Computed values

According to rev-vdW-DF2, subsurface interstitial N in the ferromagnetic Co(0001) slab (5 N* per cell, areal density 10.5 nm⁻², weakest-binding one moved to its minimum-energy site 2.15–4.3 Å under the surface, other N* staying adsorbed) has a max. host atom displacement (combined effect of all N in the cell) of 0.33 angstrom and an E$_{strain}$ of the host lattice (whole cell, due to all N atoms) of 1.06 eV.
According to r2SCAN+rVV10, a short-circuited TiN(111)/HfO$_{2}$(001)/TiN(111) capacitor with a polar Pca2_1 film and Ti-terminated electrodes (8 cation planes thick, rock-salt TiN strained to fit the film, abrupt single-domain model, polarization counted from cubic fluorite, with 1/2 F added for each outermost cation at its top interface, polarized away from the top interface) (remark: not checked against measurements) has an E$_{⊥}$ in the film (normal to the film plane, negative if opposing P) of -0.3 MV/cm.
According to r2SCAN+rVV10, a short-circuited TiN(111)/ZrO$_{2}$(001)/TiN(111) capacitor with a polar Pca2_1 film and Ti-terminated electrodes (8 cation planes thick, rock-salt TiN strained to fit the film, abrupt single-domain model, polarization counted from cubic fluorite, with 1 O added for each outermost cation at its top interface, polarized toward the top interface) (remark: not checked against measurements; a band edge is near the Fermi level in r2SCAN+rVV10, so carriers may spill into the film in the reference capacitor; electrons in the film probably pin an interface's barrier in the reference capacitor) has a shift in the top-electrode electron injection barrier, referenced to the stoichiometric interface of 0.91 eV.
At the r2SCAN+rVV10 level, CO adsorbed on bare tetragonal SrTiO3(001), SrO-ended (coverage 0.83 per nm², intact) (remark: the real surface's reconstruction is left out; a bond of the surface opens) shows an adsorption-induced deformation energy of the surface of 2.98 eV, a ΔE$_{def}$ of the adsorbate of 1.09 eV, an interaction term of the adsorption energy, with adsorbate and surface in their deformed geometries of -5.25 eV, a nonlocal dispersion component of E$_{ads}$ of -0.13 eV, a ΔZPE of adsorption of 0.09 eV and a highest harmonic wavenumber of the adsorbate of 1373 cm-1.
According to DFT-r2SCAN, Te$_{Cd}$ in CdTe (net charge 0 e) has a Bader partial charge q on one tellurium atom lying 0.5 Å from the defect center of 0.12 e, an average net Bader charge of 3 tellurium atoms at a distance of 3.0 Å from the defect centre of -0.46 e, a Bader partial charge q on one tellurium atom lying 3.3 Å from the defect center of -0.55 e, an average net Bader charge of 3 cadmium atoms at a distance of 4.4 Å from the defect centre of 0.60 e, an average net Bader charge of 2 cadmium atoms at a distance of 4.7 Å from the defect centre of 0.59 e and an average net Bader charge of 3 tellurium atoms at a distance of 5.0 Å from the defect centre of -0.59 e.
At the DFT-HSE06 level, the H$_{i}$–Ti$_{Hf}$ center in monoclinic HfO$_{2}$ (total magnetic moment 0 μB for q = -1 and 1 μB for q = -2, metastable configuration at q = -1) (remark: one charge is never the lowest (negative U); the pair isn't bound at some charges) shows a configuration coordinate displacement ΔQ for the -1/-2 transition of 1.73 amu^½ Å and a largest atom displacement on changing charge state, -1/-2 of 0.14 angstrom.
At the DFT-HSE06 level, Fe substituting for Ga, with H added, near the a-SiO$_{2}$/a-InGaZnO$_{4}$ interface (z = 2.6 Å into amorphous InGaZnO$_{4}$, with z = 0 at interface 1) (remark: one site in one model; not checked against measurements) shows a passivation energy with respect to molecular H$_{2}$ for E$_{F}$ at midgap of amorphous InGaZnO$_{4}$ (exothermic < 0) of -2.01 eV.
At the rev-vdW-DF2 level, AlI3 adsorbed on Al/Ni-terminated NiAl(110) precovered with 8.5 CO per nm² (0.94 nm² cell) shows a net adsorbate charge (Bader partitioning of the electron density) of 0.15 e, a ΔWF on adsorption of 0.65 eV and a highest harmonic vibrational frequency of the adsorbate of 387 cm-1.